{"compound": "Ca4Sm6Pt6H", "space_group": "P-31m", "system": "no spin", "method": "r2SCAN", "heat of formation [eV per atom]": -0.95}
{"compound": "V₁₀Mg₁₁O₂₁", "space_group": "Cm", "method": "r2SCAN", "heat of formation [eV per atom]": -2.61}